Computed values

compound	case	functional	remark	result
slab model of the monoclinic HfO₂ (001) surface (P21/c, free-standing, 6 cation layers)	with 1 × (O added as a peroxide) on each face per 26 Å² cell	HSE06 on r²SCAN+rVV10 geometries	not checked against measurements; the k-mesh can miss a band edge	ionisation energy (mean of both faces) 8.14 eV; electron affinity (mean of both faces) 3.04 eV; theoretical band gap (counting any surface states) 5.1 eV
free-standing (101) slab of polar orthorhombic (Pca21) ZrO₂ with 8 cation layers	polar axis c, with 1 × (O²⁻ added on the positive face and O²⁻ taken off on the negative face) per 37 Å² cell	one-shot HSE06 on r²SCAN+rVV10 orbitals and geometries	not checked against measurements; the k-mesh can miss a band edge	ionisation energy (polarization's positive face) 7.25 eV; ionisation energy (polarization's negative face) 6.04 eV; electron affinity (polarization's positive face) 2.59 eV; electron affinity (polarization's negative face) 1.38 eV; theoretical band gap (counting any surface states) 4.7 eV